DFT results

Crystal; Symmetry; Theory; E_mix (ref. LaAgMo2O8 and LaAgW2O8, both I-4) [meV atom⁻¹]; Hole conductivity effective mass (directional harmonic mean) [mₑ]
LaAgMoWO8; I-4; DFT-PBEsol; -1.106; 5.296